Calculated properties

| Formula | Symmetry | Theory | Compression modulus [GPa] |
|---|---|---|---|
| ZrTiPd | P4/nmm | r2SCAN+rVV10 | 142 |
| Zr2Ni2Pd | P4/mbm | r2SCAN | 161 |
| orthorhombic InGaAlSb3 | Imm2 | r2SCAN+rVV10 | 53 |
| monoclinic Pt6Si5 | P21/m | r2SCAN | 198 |